Calculated properties

* YSc3Ni4Sb4 in P-43m, at 12 GPa: PBEsol cell volume per atom 17 Å³/atom
* Al3P2As in P-3m1, under biaxial strain of +2% in the (0001) plane: GFN1-xTB (tight binding) cell volume per atom 17 Å³/atom